[r²SCAN+rVV10] P63/mmc Zr3Al3C5(0001) on Fm-3m TaN(100): work of separation = 2.07 J/m², shortest distance across = 1.90 Å, contact potential = -0.284 eV
[r²SCAN+rVV10] aluminum fluoride (10-14) grown on orthorhombic barium titanate (010): work of separation = 1.34 J/m², shortest distance across = 1.82 Å, interface dipole = 3.23 eV
[r²SCAN+rVV10] osmium(0001) grown on praseodymium aluminate (10-11), lattice match 2 (remark: this method failed a lab check: work of separation): work of separation = 1.10 J/m²
[r²SCAN+rVV10] silver indium sulfide (101) grown on copper gallium diselenide (101), lattice match 2: work of separation = 1.38 J/m², shortest distance across = 2.26 Å, interface dipole = 0.188 eV
[r²SCAN+rVV10] cubic lanthanum(100) grown on rhombohedral alumina(11-23) (remark: this method failed a lab check: work of separation): work of separation = 2.14 J/m²
[r²SCAN+rVV10] ruthenium(0001) grown on CoPt(101): work of separation = 4.96 J/m², shortest distance across = 2.64 Å, contact potential = 0.0677 eV
[r²SCAN+rVV10] P6/mmm LaGa2(10-12) on Im-3m W(100), fit 4: work of separation = 4.15 J/m², shortest distance across = 2.59 Å, contact potential = -0.719 eV
[r²SCAN+rVV10] CuRhO2(01-12) grown on zinc aluminum telluride (001), lattice match 3: work of separation = 1.08 J/m², shortest distance across = 1.78 Å, interface dipole = -0.402 eV
[r²SCAN+rVV10] β-W(100) grown on nickel antimonide (10-10): work of separation = 3.10 J/m², shortest distance across = 2.59 Å, contact potential = -0.326 eV
[r²SCAN+rVV10] lanthanum monosulfide (100) grown on Ca4Bi2O(001) (remark: this method failed a lab check: work of separation): work of separation = 0.608 J/m²
[r²SCAN+rVV10] Fm-3m NiSi2(111) on P-3m1 TiS2(0001) (remark: this method failed a lab check: work of separation): work of separation = 0.855 J/m²
[r²SCAN+rVV10] InGaO3(0001) grown on calcium cyanamide (11-20): work of separation = 1.01 J/m², shortest distance across = 1.92 Å, interface dipole = 3.59 eV